First-principles data

With r2SCAN, we obtain for Nb2 O8 Ta1 (P-1) an elastic shear modulus of 62 GPa and a modulus of elasticity of 167 GPa.
Calculations on Hf1 Mn1 Mo1 (Imma) with r2SCAN yield a highest magnetic moment on any atom of 2.53 μ_B, a J_s of 0.00 T, a magnitude of the spin polarization at the Fermi level of 0.00 % and a ferromagnetic stabilization energy relative to the lowest competing magnetic order of -64 meV per magnetic atom.
With r2SCAN+U, we obtain for GaTi3O6 (P1) a theoretical density of 4.20 g cm⁻³ and a formation energy ΔE_cp relative to the most competing phases of 55 meV/atom.
Calculations on CuFeScO4 (P2/m) with r2SCAN+U yield a net spin moment of 0.00 Bohr magnetons per atom.
With r2SCAN, we obtain for the B3 C4 Tm4 (-111) surface (P-1) a workfunction of 3.03 eV.
With r2SCAN+D4, we obtain for the Bi1 Cd1 Li1 (331) surface (F-43m) (remark: perhaps lowered by a distortion) an E_surf of 0.47 J/m².
With r2SCAN+rVV10, we obtain for As1 Br1 Ni1 Zn1 (I4/mmm) a theoretical density of 5.17 g cm⁻³, a formation energy ΔE_cp relative to the most competing phases of 245 meV/atom, an atomization energy per atom of 3.10 eV/atom and a N(E_F) of 0.31 per eV per atom.
With r2SCAN, we obtain for Cu1 In5 Sr1 (P4mm) a formation energy from the elements of -0.30 eV/atom.
With r2SCAN+rVV10, we obtain for As2 B10 Be1 C1 (Cm) a computed band gap of 2.46 eV.
Calculations on Al3 Ge1 Mn1 (Cm) with r2SCAN yield a theoretical density of 4.56 g cm⁻³, a formation energy ΔE_cp relative to the most competing phases of 154 meV/atom, an atomization energy per atom of 3.60 eV/atom and a N(E_F) of 0.37 per eV per atom.
Calculations on AlB2-type tantalum diboride with r2SCAN yield a net spin moment of 0.00 Bohr magnetons per atom.
Calculations on the Er1 Fe4 Si2 (211) surface (Pnnm) with r2SCAN yield an E_surf of 2.04 J/m².
With r2SCAN+U, we obtain for Ni1 O6 Y3 (P2_1/c) a highest magnetic moment on any atom of 1.00 μ_B, a J_s of 0.00 T and a ferromagnetic stabilization energy relative to the lowest competing magnetic order of -6 meV per magnetic atom.
With r2SCAN, we obtain for Fe3 Mn4 Mo1 (R-3m) a theoretical density of 7.43 g cm⁻³, a formation energy ΔE_cp relative to the most competing phases of 178 meV/atom, an atomization energy per atom of 3.89 eV/atom and a N(E_F) of 0.55 per eV per atom.
Calculations on Co1 F1 O2 Sr1 (P-1) (spin polarisation off) with r2SCAN+U yield a volume of 12.7 Å^3/atom.
Calculations on Cs2 Pt3 Se4 (Fmmm) with HSEsol yield a computed minimum vertical gap between the valence and conduction bands of 2.37 eV, a theoretical density of 7.46 g cm⁻³ and a formation energy ΔE_cp relative to the most competing phases of -37 meV/atom.
With r2SCAN+DMFT at 600 K, paramagnetic, we obtain for Al1 Ni18 O38 (P-3) (double counting: following, bands: r2scan, kelvin: 600) a DMFT gap in the paramagnetic phase of 0.0 eV, a DMFT mass enhancement 1/Z of 1.08, a Sommerfeld constant per formula unit calculated within DMFT of 59.5 mJ/(mol K²), a max. long-lived local moment m_z (DMFT, PM phase) of 0.04 μ_B and a largest instantaneous local magnetic moment along one axis from DMFT of 1.18 μ_B.
With r2SCAN, we obtain for Cu2 Mg1 O4 (Fd-3m) a formation energy from the elements of -1.27 eV/atom.
Calculations on Al1 B1 Hf1 O5 (P-1) with the learned potential PET-MAD, at its own relaxed structure and not DFT's yield a volume after relaxation with a machine learning potential of 9.67 Å^3/atom, a MLFF-predicted E_form after MLFF relaxation of -3.216 eV/atom and a machine-learned force field energy above the hull of competing phases at MLFF-optimised geometries of 69 meV/atom.
With r2SCAN+rVV10, we obtain for Ga2 La1 P3 (Imm2) a formation energy from the elements of -0.88 eV/atom.
Calculations on Ga1 O6 Sn1 Ta1 (P2_1/c) with r2SCAN+rVV10 yield a volume of 11.0 Å^3/atom.
With r2SCAN, we obtain for Ti3Cr3GaGe2 (P-62m) a highest magnetic moment on any atom of 2.32 μ_B, a J_s of 0.41 T, a magnitude of the spin polarization at the Fermi level of 2 % and a ferromagnetic stabilization energy relative to the lowest competing magnetic order of 104.7 meV per magnetic atom.
Calculations on Cr2 O6 Os1 Rb1 (P6_322) with r2SCAN+U yield a theoretical density of 5.06 g cm⁻³ and a formation energy ΔE_cp relative to the most competing phases of 17 meV/atom.
With r2SCAN, we obtain for Cd2 O3 Sr1 (P-3m1) an incompressibility of 126 GPa.